Computed values

| Crystal | Symmetry | Case | Method | Remark | Isotropic component of the aluminum-27 hyperfine interaction [MHz] | ²⁷Al dipolar hyperfine coupling b (A_∥ = a_iso + 2b) [MHz] |
|---|---|---|---|---|---|---|
| wurtzite aluminum nitride | No. 186 | Sc–Zr complex (Sc(Al)–Zr(Al)), charge -1, spin 1, about Cs symmetry, nucleus: Al with 4 N at 1.84 to 1.90 Å, 3.19 Å from the atom with the most spin, mean of 2 alike | HSE06 | the isotropic part lacks core polarization | 3.10 | 0.41 |
| alpha-aluminum oxide | No. 167 | Zn–H complex (Zn(Al)–Hᵢ), charge +2, spin 1, about C1 symmetry, nucleus: Al with 6 O at 1.83 to 2.02 Å, 2.0 Å from the atom with the most spin | r2SCAN on HSE06 geometries | the isotropic part lacks core polarization | -12.0 | -0.39 |